3-atom cobalt cluster on oxygen-covered Mo(110) (1/2 monolayer, three-fold hollows, 2×1), most stable structure found, including reactions with the surface
functional: r2SCAN+rVV10
remark: it reacts with the surface, and a lower structure may well be missing
shortest Co-Co distance in the cluster: 2.36 Å
d_min to surface O: 1.86 Å
net Bader charge of the cluster: 0.57 e
cluster net spin magnetic moment from Hirshfeld analysis: 5.8 μB
adhesion energy relative to the free cluster frozen in its supported geometry (positive = bound): 6.90 eV

Co_4 on clean hexagonal La2O3(0001), most favorable stacked or standing-up configuration
functional: r2SCAN+rVV10
shortest Co-Co distance in the cluster: 2.25 Å
d_min to surface O: 1.84 Å
net Bader charge of the cluster: 0.18 e
cluster net spin magnetic moment from Hirshfeld analysis: 6.2 μB
adhesion energy relative to the free cluster frozen in its supported geometry (positive = bound): 4.83 eV